Calculated properties

[r²SCAN] Ca5In2 (C2/c): cell length a = 10.77 angstrom, unit-cell edge length b = 16.11 angstrom, length of lattice vector c = 7.241 angstrom
[SevenNet-l3i5 (machine-learned potential)] Al7Nb4Ta2 (R-3m): G_VRH = 59.19 GPa, isotropic Young's modulus in the Voigt–Reuss–Hill (VRH) scheme = 157.9 GPa, elastic tensor component C11 = 246.9 GPa, elastic tensor component C12 = 125.5 GPa, elastic tensor component C13 = 101.8 GPa, elastic tensor component C33 = 274.3 GPa
[HSE] LaAl3O6 (C2/c), (001) surface, 8.2 Å film: EA = 2.18 eV
[r²SCAN] γ-brass Ag9In4, neutral silver vacancy (site 5 of 6), 52-atom supercell: mean radial shift ⟨Δr⟩ of the defect's first neighbours (negative if inward) = -0.045 angstrom, maximum host-atom displacement Δr_max = 0.272 angstrom
[PET-MAD-S 1.6+D3(BJ) (machine-learned potential)] GaIn6P3Sb4 (Cm): G_VRH = 25.19 GPa, isotropic Young's modulus in the Voigt–Reuss–Hill (VRH) scheme = 65.06 GPa, ω_max(Γ) of the simulation cell = 321.7 cm⁻¹, Poisson's ratio (Voigt–Reuss–Hill average) = 0.292, Vickers hardness (empirical model) = 3.803 GPa, polycrystalline P-wave velocity = 3.969 km/s
[PET-OMat-S (machine-learned potential)] Mo4NbTaW2 (P2/m): E_form = -0.07 eV per atom
[PET-MAD-S 1.6 (machine-learned potential)] MoTa4 (R-3m), (0001) face, t_film = 14.1 Å: surface energy per unit area = 3.53 J/m²
[HSE] Al8Si (I4/mmm), (101) face, t_film = 3.6 Å (remark: doubtful): density of states within about 0.2 eV of the Fermi energy = 0.606 states/eV per atom